First-principles data

Calculations on an unsaturated bond on a Ga atom bonded to three N atoms, close to the interface of SiO2 on the polar faces of GaN (0.7 Å into the GaN from interface 1, the Ga face, (0001), of GaN against SiO2, total charge 0, reaction: among the atoms of Ga-H + H′2, a step that breaks Ga-O, Ga-H and H-H and forms Ga-H and H-H) with RPBE (remark: one path at one site in one model; the products have a lower arrangement; not checked against measurements) yield an energy of the reaction end point, taking the isolated charge-neutral passivated site plus H2(g) as zero of 0.97 eV.